Simulation summary

LiBF4 (Pmn21) was studied in PBEsol, for one domain at 0 K, where its size of the longitudinal piezoelectric coefficient d along c equals 4.3 pC/N. Within PBEsol, for one domain at 0 K, Na2HPO4 (Pmn21) is found to have a size of the longitudinal piezoelectric coefficient d along c of 10.3 pC/N. Li2YIO6 (R-3) was studied in a symmetry test for piezoelectricity, where its size of the longitudinal piezoelectric coefficient d along c equals 0.0 pC/N, its largest coupling of a longitudinal thickness vibration equals 0.0 %, its largest longitudinal piezoelectric strain coefficient equals 0.0 pC/N, its largest longitudinal piezoelectric stress coefficient equals 0.00 C/m², its largest transverse coefficient e31,f of a clamped film equals 0.00 C/m² and its largest longitudinal piezoelectric voltage coefficient equals 0 mV m/N. Na3Sm2(BO3)3 (Ima2) was studied in r²SCAN, for one domain at 0 K, where its size of the longitudinal piezoelectric coefficient d along c equals 4.1 pC/N. Within PBEsol, for one domain at 0 K, rhombohedral PbZrO3 (R3m) is found to have a size of the longitudinal piezoelectric coefficient d along c of 4.8 pC/N. Er3CuSiS7 (P63) was studied in r²SCAN+rVV10, for one domain at 0 K, where its size of the longitudinal piezoelectric coefficient d along c equals 31.7 pC/N. Within r²SCAN, for one domain at 0 K, Dy3CuGeS7 (P63) is found to have a size of the longitudinal piezoelectric coefficient d along c of 64.6 pC/N. Within r²SCAN+rVV10, for one domain at 0 K, GaPO4 (I-4) is found to have a size of the longitudinal piezoelectric coefficient d along c of 0.0 pC/N. Within PBEsol, for one domain at 0 K, LiTaO2 (R3m) is found to have a size of the longitudinal piezoelectric coefficient d along c of 0.4 pC/N. Within PBEsol, for one domain at 0 K, Ti(SeO3)2 (P21) is found to have a size of the longitudinal piezoelectric coefficient d along c of 0.0 pC/N. Within r²SCAN, for one domain at 0 K, NaDyTi2O6 (Pmc21) is found to have a size of the longitudinal piezoelectric coefficient d along c of 15.1 pC/N. KHoTi2O6 (Pmc21) was studied in PBEsol, for one domain at 0 K, where its size of the longitudinal piezoelectric coefficient d along c equals 16.5 pC/N. Within r²SCAN, for one domain at 0 K, Sm3NbO7 (Amm2) is found to have a size of the longitudinal piezoelectric coefficient d along c of 18.1 pC/N. YMg3Al5Si3N12 (P1) was studied in r²SCAN, for one domain at 0 K, where its size of the longitudinal piezoelectric coefficient d along c equals 7.5 pC/N. Within PBEsol, for one domain at 0 K, Li2CaGeO4 (I-42m) is found to have a size of the longitudinal piezoelectric coefficient d along c of 0.0 pC/N. Within a symmetry test for piezoelectricity, A-type Pr2O3 is found to have a size of the longitudinal piezoelectric coefficient d along c of 0.0 pC/N, a largest coupling of a longitudinal thickness vibration of 0.0 %, a largest longitudinal piezoelectric strain coefficient of 0.0 pC/N, a largest longitudinal piezoelectric stress coefficient of 0.00 C/m², a largest transverse coefficient e31,f of a clamped film of 0.00 C/m² and a largest longitudinal piezoelectric voltage coefficient of 0 mV m/N.